First-principles data

Formula & Space group & Functional & Reuss bulk modulus KR at 300 K (r2SCAN) [GPa] \\
\hline
La₂SiO₅ & P2₁/c, #14 & r2SCAN, Reuss's bound at 300 K & 81.2 \\